First-principles data

When monoclinic HgZnP$_{2}$O$_{7}$ (space group C2) is calculated with r²SCAN shifted to the HSE06 gap, the refractive index n for 589 nm light polarised at 29° to the c axis is 1.75, the real part of the refractive index for E ∥ b at 589 nm is 1.81 and the refractive index at 589 nm for light polarized at 41° to a is 1.82.

We ran r²SCAN+rVV10 shifted to the HSE06 gap on In2SnTe4 (space group I-4) and found that its RI at 589 nm (polarization ⊥ c) is 3.37 and its refractive index n in the crystallographic c direction at λ = 589 nm is 3.10.

We ran r²SCAN shifted to the HSE06 gap on orthorhombic aluminum sulfide (Al$_{2}$S$_{3}$) (space group Fddd) and found that its refractive index at 589 nm for light polarized along a is 2.56, its real part of the refractive index for E ∥ b at 589 nm is 2.58 and its refractive index n in the crystallographic c direction at λ = 589 nm is 2.59.

When Cs4USe4 (space group I-42m) is calculated with r²SCAN+rVV10 shifted to the HSE06 gap, the RI at 589 nm (polarization ⊥ c) is 1.93 and the refractive index n in the crystallographic c direction at λ = 589 nm is 1.94.

When tetragonal Cs$_{2}$SnIBr$_{3}$ (space group I4mm) is calculated with r²SCAN+rVV10 shifted to the HSE06 gap, the RI at 589 nm (polarization ⊥ c) is 2.22 and the refractive index n in the crystallographic c direction at λ = 589 nm is 2.09.

We ran r²SCAN+U shifted to the HSE06 gap on monoclinic MnO(SO$_{4}$) (space group C2/c) and found that its refractive index at 589 nm nearly normal to the bc plane is 2.23, its real part of the refractive index for E ∥ b at 589 nm is 2.28 and its refractive index n for 589 nm light polarised at 8° to the c axis is 2.73.

When orthorhombic nickel nitrate (Ni(NO$_{3}$)$_{2}$) (space group Pmn2$_{1}$) is calculated with r²SCAN+U shifted to the HSE06 gap, the refractive index at 589 nm for light polarized along a is 1.64, the real part of the refractive index for E ∥ b at 589 nm is 1.68 and the refractive index n in the crystallographic c direction at λ = 589 nm is 1.73.

When monoclinic K$_{2}$Ni(CO$_{3}$)(PO$_{4}$) (space group P2$_{1}$/m) is calculated with r²SCAN+U shifted to the HSE06 gap, the real part of the refractive index for E ∥ b at 589 nm is 1.58, the refractive index at 589 nm for light polarized at 8° to a is 2.48 and the refractive index approximately perpendicular to (001) at a wavelength of 589 nm is 3.16.